Computed values

compound & symmetry & case & functional & remark & result \\
\hline
ZnInGaO$_{4}$ & R3m & Li$_{Zn}$ & DD-RSH-CAM & this charge state isn't settled & distance from the Li atom to its nearest neighbour, O (charge +3) 1.79 Å; displacement of the Li atom from the lattice site (charge +3) 0.55 Å; distance from the Li atom to its nearest neighbour, O (charge +2) 1.87 Å; displacement of the Li atom from the lattice site (charge +2) 0.52 Å; distance from the Li atom to its nearest neighbour, O (charge -1) 2.01 Å; displacement of the Li atom from the lattice site (charge -1) 0.01 Å \\
alpha-Al2O3 & R-3c & interstitial Li & DD-RSH-CAM & - & distance from the Li atom to its nearest neighbour, O (charge +1) 1.92 Å \\
ZrO$_{2}$ & Pca2$_{1}$ & Li$_{Zr}$ & DFT-HSE06 & this charge state isn't settled & distance from the Li atom to its nearest neighbour, O (charge +3) 1.82 Å; displacement of the Li atom from the lattice site (charge +3) 0.73 Å; distance from the Li atom to its nearest neighbour, O (charge +2) 1.89 Å; displacement of the Li atom from the lattice site (charge +2) 0.75 Å \\
WO$_{3}$ & P2$_{1}$/c & Li$_{i}$ & DD-RSH-CAM & - & distance from the Li atom to its nearest neighbour, O (charge +1) 2.21 Å; distance from the Li atom to its nearest neighbour, O (charge 0) 1.98 Å \\
bixbyite Dy$_{2}$O$_{3}$ & - & Li$_{i}$ & DFT-HSE06 & - & distance from the Li atom to its nearest neighbour, O (charge +1) 1.83 Å; distance from the Li atom to its nearest neighbour, O (charge 0) 1.81 Å \\
rutile (TiO$_{2}$) & - & Li$_{i}$ & DFT-r2SCAN & - & distance from the Li atom to its nearest neighbour, O (charge 0) 1.79 Å \\
α-quartz SiO$_{2}$ & - & Li$_{Si}$ & DFT-HSE06 & this charge state isn't settled & distance from the Li atom to its nearest neighbour, O (charge +3) 1.96 Å; displacement of the Li atom from the lattice site (charge +3) 2.40 Å; distance from the Li atom to its nearest neighbour, O (charge +2) 1.76 Å; displacement of the Li atom from the lattice site (charge +2) 2.09 Å; distance from the Li atom to its nearest neighbour, O (charge 0) 1.80 Å; displacement of the Li atom from the lattice site (charge 0) 1.52 Å \\
Si$_{2}$ON$_{2}$ & Cmc2$_{1}$ & Li$_{Si}$ & DFT-HSE06 & - & distance from the Li atom to its nearest neighbour, O (charge -2) 1.73 Å; displacement of the Li atom from the lattice site (charge -2) 0.20 Å; distance from the Li atom to its nearest neighbour, O (charge -3) 1.78 Å; displacement of the Li atom from the lattice site (charge -3) 0.12 Å \\
HfZrO$_{4}$ & P-1 & Li$_{i}$, chemically ordered alloy & DD-RSH-CAM & this charge state isn't settled & distance from the Li atom to its nearest neighbour, O (charge -1) 1.82 Å \\
alpha-Ga$_{2}$O$_{3}$ & R-3c & Li$_{i}$ & DFT-r2SCAN & - & distance from the Li atom to its nearest neighbour, O (charge +1) 1.99 Å \\
cubic Y2O3 & Ia-3 & Li on Y's site, on the 8a site with 6 O neighbours at a mean 2.28 Å & DFT-HSE06 & this charge state isn't settled & distance from the Li atom to its nearest neighbour, O (charge +3) 1.93 Å; displacement of the Li atom from the lattice site (charge +3) 0.82 Å; distance from the Li atom to its nearest neighbour, O (charge +2) 1.98 Å; displacement of the Li atom from the lattice site (charge +2) 0.78 Å; distance from the Li atom to its nearest neighbour, O (charge +1) 1.95 Å; displacement of the Li atom from the lattice site (charge +1) 0.70 Å \\
rutile SnO2 & P42/mnm & Li on Sn's site & DFT-HSE06 & - & distance from the Li atom to its nearest neighbour, O (charge -1) 2.09 Å; displacement of the Li atom from the lattice site (charge -1) 0.01 Å; distance from the Li atom to its nearest neighbour, O (charge -2) 2.03 Å; displacement of the Li atom from the lattice site (charge -2) 0.13 Å; distance from the Li atom to its nearest neighbour, O (charge -3) 2.10 Å; displacement of the Li atom from the lattice site (charge -3) 0.01 Å \\